Within RPBE ΔSCF on r2SCAN+rVV10 geometries, a surface Co atom (bonded to 9 Co, and to C of the adsorbate; 0.1 Å above the adsorbate-free surface's top heavy atom; one of 3 alike) beside reacted SiMe3(NHSiMe3) (split into C5H16NSi2 (on Co) and CH3 (on Co)) on bare Co(0001) (coverage 0.68 per nm²) (remark: its lab check passed, but had no case like this; its calibration, in a metal, may not carry over; other products may be lower; about the mean of a spin-split line) is found to have a BE(Co 2p3/2) relative to the Fermi edge with single-line experimental calibration of 778.17 eV.